First-principles data

Task: estimate the r²SCAN result for Ag2MgSiSe3S (Cm, no. 8).
Answer: B/G 3.54, longitudinal sound velocity v_L 4.08 km/s, shear sound velocity 1.85 km/s, mean acoustic wave velocity 2.08 km/s, Debye temperature (Θ_D) 214 K and minimum lattice thermal conductivity 0.52 W/(m·K)

Q: What does HSE give for Ra3In2O5F2 (I4/mmm)?
A: The theoretical VBM–CBM gap is 2.85 eV.

Task: estimate the r²SCAN result for Cs2Li3AlO4 (Ibam, no. 72).
Answer: formation energy per atom -2.19 eV atom⁻¹

Q: What does r²SCAN give for V2CrNiIr2Al2 (P-4m2, no. 115)?
A: The V 3d partial density of states at the Fermi level per eV per V atom is 0.71, the Cr 3d partial density of states at the Fermi level per eV per Cr atom is 0.58, the Ni 3d partial density of states at the Fermi level per eV per Ni atom is 0.91, the Ir 5d partial density of states at the Fermi level per eV per Ir atom is 0.34 and the Al 3p partial density of states at the Fermi level per eV per Al atom is 0.12.

Task: estimate the r²SCAN result for SrZnCr2O8 (R-3, no. 148).
Answer: theoretical E_g^dir 2.89 eV

Q: What does r²SCAN+rVV10 give for K3GdI6 (C2, no. 5)?
A: The theoretical VBM–CBM gap is 2.74 eV.

Task: estimate the r²SCAN result for Ca2Co2RhIr2B4 (Fmmm).
Answer: mean Bader effective charge Q_B of Ca 1.41 e, mean Bader effective charge Q_B of Co -0.10 e, mean Bader effective charge Q_B of Rh -0.48 e, mean Bader effective charge Q_B of Ir -0.58 e and mean Bader effective charge Q_B of B -0.24 e

Q: What does r²SCAN+rVV10 give for the 193Ir Mössbauer spectrum of low-temperature triclinic IrTe2?
A: The average Mössbauer isomer shift (IS) referenced to iridium metal is -0.39 mm/s.

Q: What does r²SCAN give for La2NiAgZn (P21/m)?
A: The ρλ product along the least favorable axis is 29.4 ×10⁻¹⁶ Ω m².

Task: estimate the r²SCAN result for AgPuRuO6 (C2/c, no. 15).
Answer: formation energy per atom -1.58 eV atom⁻¹

Q: What does r²SCAN give for CaMgSn (Pnma, no. 62)?
A: The interband ε_2 at 3 eV is 19 and the interband ε_2 at 5 eV is 5.7.

Q: What does r²SCAN give for Y2ZrInO (P4/mmm)?
A: The mean Bader effective charge Q_B of Y is 1.36 e, the mean Bader effective charge Q_B of Zr is 0.72 e, the mean Bader effective charge Q_B of In is -1.85 e and the mean Bader effective charge Q_B of O is -1.58 e.

Q: What does r²SCAN give for K2Ir(IO3)6 (R-3)?
A: The d_NN(I–O) is 1.80 Å, the d_NN(Ir–O) is 1.99 Å and the d_NN(K–O) is 2.76 Å.

Q: What does r²SCAN+rVV10 give for UOCl (R-3m, no. 166)?
A: The abs(m_spin) on U (SOC) is 2.01 μB and the net spin magnetic moment including spin–orbit interaction is 0.00 μB per formula unit.

Q: What does r²SCAN+U give for AgNiF6 (P21/c)?
A: The m*_DOS (electrons) is 8.1 m_0, the N_C (300 K) is 5.7e+20 cm⁻³, the gap to the next-higher conduction band in the same spin channel is 0.01 eV, the effective mass of holes is 1.3 m_0, the effective hole mass for density of states calculations is 1.8 m_0 and the valence band effective density of states N_v at 300 K is 6.1e+19 cm⁻³.

Task: estimate the r²SCAN result for La5MgZn4 (P4/mmm).
Answer: ħω_p 3.50 eV, Fermi velocity v_F (rms) 3.75 ×10⁵ m/s, ρ_0λ product 17.7 ×10⁻¹⁶ Ω m², plasma frequency along the direction where it is lowest 2.88 eV, ħω_p (max) 3.78 eV and resistivity × MFP along the best axis 15.8 ×10⁻¹⁶ Ω m²